Q: What does rev-vdW-DF2 give for the reaction Mo(PF3)* → Mo* + PF3* on Mo/Si-terminated tetragonal MoSi2(110) (remark: the saddle has no imaginary mode on a rigid slab)?
A: The r(Mo···F) of the scissile bond in the transition structure is 3.83 angstrom, the net atomic Bader charges summed over the adsorbate in the transition state is -0.27 e and the E_ZPE(TS) − E_ZPE(IS) is 0.00 eV.